DFT results

Q: What does HSE06 give for RbLiPaSe3 (Cmcm)?
A: The calculated least direct gap is 2.42 eV.

Q: What does r2SCAN+rVV10 give for Hg2Sb3Cl (C2/c)?
A: The calculated least direct gap is 1.21 eV and the calculated band gap with spin-orbit coupling is 0.90 eV.

Task: estimate the HSE06 result for CdVO3 (Pnma).
Answer: calculated least direct gap 2.91 eV

Q: What does HSE06 give for CdGa4Sb4Se (R3m)?
A: The calculated least direct gap is 0.80 eV, the calculated band gap with spin-orbit coupling is 0.56 eV and the calculated least direct gap with spin-orbit coupling is 0.56 eV.

Q: What does HSE06 give for RbDy(SeO4)2 (P-3) (remark: 4f levels left out)?
A: The calculated least direct gap is 6.16 eV.

Task: estimate the HSE06 result for LaAgO3 (R-3c).
Answer: calculated least direct gap 1.10 eV

Q: What does HSE06 give for SrOsCl6 (R-3m)?
A: The calculated least direct gap is 1.76 eV.

Q: What does HSE06 give for NaGeVS3 (P21/m)?
A: The calculated least direct gap is 1.18 eV.

Q: What does HSE06 give for Fr2Al2As2O7 (Imm2)?
A: The calculated least direct gap is 4.82 eV, the calculated band gap with spin-orbit coupling is 4.75 eV and the calculated least direct gap with spin-orbit coupling is 4.81 eV.

Task: estimate the HSE06 result for Rb3TlW2S8 (P-3m1).
Answer: calculated least direct gap 2.60 eV, calculated band gap with spin-orbit coupling 2.27 eV and calculated least direct gap with spin-orbit coupling 2.33 eV

Q: What does HSE06 give for C8H17BrN2 (P21)?
A: The calculated least direct gap is 6.14 eV and the calculated band gap with spin-orbit coupling is 6.05 eV.

Q: What does HSE06 give for Na2AgIrF8 (P2/m)?
A: The calculated least direct gap is 1.84 eV.